HSE06 ΔSCF run on amorphous Al2O3 on an amorphous InGaZnO4 substrate, O atom (bonded to 3 Al at 1.77 to 1.98 Å; 2.1 Å from the defect's centre; 4.7 Å into the amorphous Al2O3 from the interface) at an O vacancy (charge +2; 4.3 Å into the amorphous Al2O3 from the interface) in a stack (remark: atoms' shifts narrowly missed their lab check; one small model of the interface; includes a wider rearrangement of the stack) finished: XPS binding-energy shift of O 1s from the same atom's defect-free value = 1.37 eV
HSE06 ΔSCF on r2SCAN+rVV10 geometries run on (0001)-oriented α-Al2O3 with its surface hydroxylated to 15.3 bridging OH per nm², C atom (in C4H12N2Sb; bonded to 3 H and N; one of 4 alike) of the adsorbed product of the step O-H* + Sb(NMe2)3 → O-Sb(NMe2)2* + HNMe2, surface concentration Γ = 0.73 nm⁻² (remark: not checked against measurements; the product may have lower forms; less sure, as electrons probably drifted into a level that the hole pulls down) finished: core-level C 1s binding-energy shift (relative to C bonded to 3 H and N in gaseous Sb(NMe2)3) = -0.79 eV
RPBE//r2SCAN+rVV10 run on H-passivated Ge(111) slab, one H per top Ge atom, with 1.6 H per square nanometre adsorbed on it, removal of one surface atom as GeH(g), periodic surface cell, 1.25 nm² in area (remark: not checked against measurements; a rebuilt layer, which a real surface needn't reach; an upper bound) finished: removal energy at the easiest site found, with any ligands taken from the surface = 4.35 eV
binary-encounter-Bethe (BEB) theory on G0W0 levels//ωB97X-D3(BJ) run on gaseous YH(OMe)2, name: hydridodimethoxoyttrium (remark: not checked against measurements) finished: electron-impact ionisation rate coefficient for Maxwellian electrons at kT = 2 eV = 6e-16 m³/s, electron-impact ionisation rate coefficient for Maxwellian electrons at kT = 3 eV = 4.2e-15 m³/s, electron-impact ionisation rate coefficient for Maxwellian electrons at kT = 5 eV = 2.4e-14 m³/s, electron-impact ionisation rate coefficient for Maxwellian electrons at kT = 10 eV = 1.1e-13 m³/s